a model fitted to full electron-phonon transport (PBEsol, on bands fitted to HSE06's) gives BeAl2C2 [#122] (carriers: electrons) a peak power factor with electrons of 34 μW/(cm K²). a model fitted to full electron-phonon transport (PBEsol, on bands fitted to HSE06's, with spin-orbit coupling) gives AlTe [R-3m] (carriers: electrons) a peak power factor with electrons of 17 μW/(cm K²). a model fitted to full electron-phonon transport (PBEsol, on bands fitted to HSE06's) predicts that MgB4 [#62] has a peak power factor with electrons of 24 μW/(cm K²). a model fitted to full electron-phonon transport (PBEsol, on bands fitted to HSE06's, with spin-orbit coupling) predicts that BaMg2BiSb [#10] has a peak power factor with electrons of 13 μW/(cm K²). a model fitted to full electron-phonon transport (PBEsol, on bands fitted to HSE06's) predicts that BaZn2P2 [#164] (carriers: electrons) has a peak power factor with electrons of 25 μW/(cm K²). a model fitted to full electron-phonon transport (PBEsol, on bands fitted to HSE06's, with spin-orbit coupling) predicts that BeCdSn2P4 [#82] has a peak power factor with electrons of 26 μW/(cm K²). a model fitted to full electron-phonon transport (PBEsol, on bands fitted to HSE06's, with spin-orbit coupling) predicts that ordered In0.2Al0.8Sb [#82] (carriers: electrons) has a peak power factor with electrons of 61 μW/(cm K²).